Simulation summary

compound  case  theory  remark  HOMO energy relative to the vacuum level on the atom's side [eV]  E_LUMO − E_vac (atom side) [eV]
one aluminum atom on free-standing monolayer 1H-MoSe2 with one molybdenum vacancy  adsorption configuration, supercell of 80 atoms excluding the adatom  r2SCAN+rVV10  -  -5.48  -4.86
single Ti atom on freestanding monolayer 1H-MoSe2 with one Mo and three adjacent Se atoms removed from the upper face  at the site where it settles coming from above, 77 atoms per repeat unit of the sheet  r2SCAN+rVV10  -  -5.44  -4.84
one In atom on free-standing monolayer h-BN with a four-atom hole (one N and its three neighbours) whose 6 rim atoms are replaced by O  where it lands, in a periodic sheet of 68 atoms  r2SCAN+rVV10  -  -2.50  -1.82
one Co atom on free-standing monolayer 1H-WS2 with a vacancy of one W and all its six S neighbours  where it lands, in a periodic sheet of 74 atoms  HSE06+rVV10 on r2SCAN+rVV10 geometries  -  -6.03  -5.35
Ta/h-BN free-standing monolayer with a pentagon-heptagon grain boundary, tilt angle 21.8°, homoelemental B-B bonds (one Ta atom)  at the site where it settles coming from above, 96 atoms per repeat unit of the sheet  r2SCAN+rVV10  the cell has a second, opposite boundary  -3.94  -2.94
single Pt atom on freestanding 1H-phase WSe2 monolayer with both Se atoms removed from each of two neighbouring columns  adsorption configuration, supercell of 77 atoms excluding the adatom  HSE06+rVV10 on r2SCAN+rVV10 geometries  -  -5.49  -4.33
Fe single atom on defective free-standing 1H-WSe2 monolayer with a seven-atom vacancy (1 W + its 6 Se neighbours)  adsorption configuration, supercell of 74 atoms excluding the adatom  HSE06+rVV10 on r2SCAN+rVV10 geometries  -  -5.50  -5.00
In single atom + 2 V_Se (adjacent, both top layer) in free-standing 1H-WSe2 monolayer  at the site where it settles coming from above, 79 atoms per repeat unit of the sheet  r2SCAN+rVV10  -  -4.74  -4.20
single Mo atom on Se-deficient freestanding monolayer 1T-PtSe2, one Se atom removed from the top surface  at the site where it settles coming from above, 47 atoms per repeat unit of the sheet  r2SCAN+rVV10  -  -5.59  -5.04
single W atom on Se-deficient freestanding monolayer 1T-HfSe2, one Se atom removed from the top surface  at the site where it settles coming from above, 47 atoms per repeat unit of the sheet  HSE06+rVV10 on r2SCAN+rVV10 geometries  -  -5.52  -4.52
one iridium atom on an unsupported, defect-free monolayer of 1T-HfS2  adsorption configuration, supercell of 48 atoms excluding the adatom  r2SCAN+rVV10  -  -5.78  -5.45
one Re atom on unsupported monolayer h-BN with a four-atom pore (one B and its three neighbours missing)  adsorption configuration, supercell of 68 atoms excluding the adatom  HSE06+rVV10 on r2SCAN+rVV10 geometries  -  -5.01  -2.70